Computed values

* ReV₃S₈, 2D form: rev-vdW-DF2 E_f -1.0 eV/atom
* SrCsBr₂Cl [Pm]: rev-vdW-DF2 E_f -2.4 eV/atom
* Ir₃Hf [Pm-3m]: DFT-PBE (remark: doubtful: it includes the strain energy of another functional's geometry) E_f -0.8 eV/atom
* AlGa₅N₃As₃ [Pm]: DFT-PBE (remark: doubtful: it includes the strain energy of another functional's geometry) E_f -0.1 eV/atom